Computed values

PBEsol on HSE06 geometries predicts that a vacancy–oxygen defect pair (V(Si)–O(i)) in Si-I (charge +1, spin 1/2, about C2v symmetry, nucleus: Si with 4 Si at 2.35 Å, 3.86 Å from the atom with the most spin, mean of 2 alike) (remark: another electronic state than HSE06's; the isotropic part lacks core polarization) has an isotropic hyperfine interaction with the ²⁹Si nucleus of -1.82 MHz and a ²⁹Si anisotropic HFCC A_aniso (A∥ = A_iso + 2A_aniso) of 0.16 MHz. DD-PBE0 on HSE06 geometries predicts that iron on the silicon site (Fe(Si)) in 4H-SiC in P63mc (4H polytype, charge +2, spin 1, on the hexagonal site of Si, about C3v symmetry, nucleus: Si with 4 C at 1.87 to 1.92 Å, 3.11 Å from the atom with the most spin, mean of 9 alike) (remark: may be spin-contaminated; the isotropic part lacks core polarization) has an isotropic hyperfine interaction with the ²⁹Si nucleus of -11.6 MHz and a ²⁹Si anisotropic HFCC A_aniso (A∥ = A_iso + 2A_aniso) of -1.35 MHz.